{"formula": "MnPd4In", "sg": "C2/m", "xc": "DFT-r2SCAN", "bulk modulus B0 [GPa]": 150}
{"formula": "BaSnP", "sg": "P4/nmm", "xc": "r2SCAN+rVV10", "5p orbital population per Ba atom (occupied states)": 6.0, "occupied Ba 5p band center relative to the Fermi level [eV]": -13.15, "5s orbital population per Sn atom (occupied states)": 1.6, "occupied Sn 5s band center relative to the Fermi level [eV]": -7.06, "5p orbital population per Sn atom (occupied states)": 2.5, "3p orbital population per P atom (occupied states)": 4.5}